Simulation summary

We ran HSE06@PBE on rocksalt LiCl in Fm-3m and found that its calculated band-gap energy is 7.88 eV. In the lab, it shows a band gap of 9.4 eV (NaCl structure).
We ran PET-OMat-S (machine-learned potential) on Si in C2/m ((001) plane strained biaxially by +1.6%, remaining dimensions unchanged) and found that its ΔE vs. the undeformed cell is 6.004 meV atom⁻¹ and its mean in-plane stress (negative in compression) is 2.739 GPa.
We ran DFT-PBEsol on a free-standing 2D crystal of TiMoTe4 (uniaxial Δa/a0 = -1%, with a the shortest lattice vector) and found that its in-plane strain perpendicular to the loading direction is 0.050 %.
When GaAlB2N4 in Cm (biaxially strained by -2% in the (100) plane) is calculated with DFT-r2SCAN, the V/N is 8.1 Å³ per atom.
When IrPtGe2 in Pmn21 (at a pressure of 12 GPa) is calculated with DFT-PBEsol, the V/N is 14.9 Å³ per atom.
When Si2GeSb4 in P21/m is calculated with PET-MAD-S 1.6 (machine-learned potential), the lowest zone-centre optic mode frequency (negative when imaginary) is -41.03 cm-1.
We ran DFT-PBEsol on Hf2TiNbN4 in Pmmm and found that its formation energy from the elements is -1.76 eV/atom.
When Mn2PCl in Cm is calculated with DFT-PBE, the density of electronic states g(E) within roughly 0.4 eV on either side of the Fermi level is 0.628 states/eV per atom and the maximum atom-resolved spin moment is 3.309 μB.